When Cs2CaH2F2 (space group I4/mmm) (at 2 GPa) is calculated with PET-MAD-S 1.6+D3(BJ) (machine-learned potential), the volume is 21 Å³/atom. When HfNi₄Pt (space group F4̄3m) is calculated with HSE06, the volume is 13 Å³/atom.